Within PBE, MoC/2.1 nm HfO2/0.7 nm SiO2 (O-plane vacancies: 3, contact-plane vacancies: 4, 2nd plane: 3 N + 1 O) is found to have an ideal work of separation of 8.29 J m⁻². Within VASP (PBEsol), W Σ5(310) with B and C is found to have an ideal work of separation of 6.38 J m⁻². Rh/GaP(110) was studied in PBEsol, where its ideal work of separation equals 5.58 J m⁻². Within PBEsol rigid separation, NbN on 1.8 nm HfO2 and 1 nm SiO2, cap plane with 1 Sr, oxygen plane with 3 N, second plane with 2 vacant is found to have an ideal work of separation of 5.94 J m⁻². the HfN gate on the HfO2/SiO2 bilayer dielectric (2.83 nm/0.5 nm) with 2 carbon and 1 nitrogen atoms incorporated in the oxygen plane and 1 aluminum atom(s) in the cap plane was studied in PBEsol, where its ideal work of separation equals 8.25 J m⁻². Within our DFT code (PBE), a Σ5(210) Cu bicrystal with N and Zr at the boundary is found to have an ideal work of separation of 2.03 J m⁻², an average segregation energy of -1.87 eV per solute and a grain boundary excess volume per unit area of 1.23 Å. Within PBEsol, NiSi2-contacted silicon with a type-B interface and a doping level of 2.4×10²⁰/cm³ is found to have an ideal work of separation of 2.64 J m⁻² and a depth of the Fermi level in the slab's own bands of 0.00 eV. a Σ5(210) Cu bicrystal with C and Zr at the boundary was studied in PBE, where its ideal work of separation equals 2.61 J m⁻², its average segregation energy equals -1.60 eV per solute, its segregation energy of the most weakly bound solute equals -1.76 eV and its grain boundary excess volume per unit area equals 1.06 Å. TiC/2.2 nm HfO2/0.4 nm SiO2 (O-plane vacancies: 3, contact-plane vacancies: 4, 2nd plane: 1 N + 2 O) was studied in PBE, where its ideal work of separation equals 9.03 J m⁻². the TiN electrode on a bilayer dielectric of 1.2-nm-thick HfO2 and 0.5-nm-thick SiO2 with 3 carbon atom(s) in the oxygen plane was studied in PBE, where its ideal work of separation equals 8.66 J m⁻². the Ti–ZnSe–GaAs(110) heterostructure with 3 atomic planes of ZnSe was studied in PBEsol, where its ideal work of separation equals 1.02 J m⁻². the B-type CoSi2 contact to 3 × 10²⁰ cm⁻³ doped Si with 1/3 monolayer of P in atomic plane 1 was studied in PBEsol, where its ideal work of separation equals 2.63 J m⁻² and its depth of the Fermi level in the slab's own bands equals 0.00 eV. Cu Σ5(100) twist GB + Al + Zr was studied in PBE, where its ideal work of separation equals 2.56 J m⁻², its average segregation energy equals -0.550 eV per solute, its embrittlement potency equals -0.305 eV per solute and its segregation energy of the most weakly bound solute equals -0.125 eV. Within PBE, ZrN on 1.8 nm HfO2 and 0.7 nm SiO2, cap plane with 2 Zr, oxygen plane with 3 vacant, contact plane with 4 vacant is found to have an ideal work of separation of 8.71 J m⁻². Within VASP (PBEsol), the copper Σ5(310) tilt boundary with yttrium as a segregated impurity is found to have an ideal work of separation of 3.32 J m⁻², an average segregation energy of -2.13 eV per solute, a segregation energy of the most weakly bound solute of -2.13 eV and a grain boundary excess volume per unit area of 1.35 Å. the tungsten Σ5(310) tilt boundary with oxygen as a segregated impurity was studied in our DFT code (PBE), where its ideal work of separation equals 4.01 J m⁻², its segregation energy of the most weakly bound solute equals -2.79 eV and its grain boundary excess volume per unit area equals 0.477 Å. Within PBEsol, the Pt–Si–GaAs(110) junction with 3 atomic planes of Si is found to have an ideal work of separation of 2.59 J m⁻². the (10-12) twin boundary in Ru with segregated Ta was studied in our DFT code (PBE), where its ideal work of separation equals 5.59 J m⁻², its embrittlement potency equals -0.234 eV per solute, its segregation energy of the most weakly bound solute equals -0.784 eV and its grain boundary excess volume per unit area equals 0.529 Å. Within our DFT code (PBE), Ag Σ11(113) with Y is found to have an ideal work of separation of 1.63 J m⁻², a segregation energy of the most weakly bound solute of -0.192 eV and a grain boundary excess volume per unit area of 0.746 Å. Pt on 2-plane ZnS on GaP(110) was studied in PBEsol, where its ideal work of separation equals 1.17 J m⁻². the copper Σ5(210) tilt boundary with oxygen as a segregated impurity was studied in VASP (PBEsol), where its ideal work of separation equals 2.46 J m⁻², its average segregation energy equals -1.61 eV per solute, its segregation energy of the most weakly bound solute equals -1.61 eV and its grain boundary excess volume per unit area equals 0.522 Å. Au Σ5(310) with Pt and Y was studied in PBE, where its ideal work of separation equals 1.81 J m⁻², its average segregation energy equals -0.792 eV per solute, its segregation energy of the most weakly bound solute equals -0.346 eV and its grain boundary excess volume per unit area equals 1.74 Å. TaC on 2.75 nm HfO2 and 0.5 nm SiO2, oxygen plane with 3 N, contact plane with 1 Nb and 3 Ru was studied in PBE, where its ideal work of separation equals 5.26 J m⁻².